First-principles data

We ran PBEsol on a Sr-on-K substitution in perovskite potassium nickel trifluoride (1 in 6) and found that its substitution energy is -1.9 eV.